Mg2LaTaO6 in C2/m
functional: DFT (r2SCAN)
Mg-site bond length averaged over the 5 nearest neighbours: 2.027 angstrom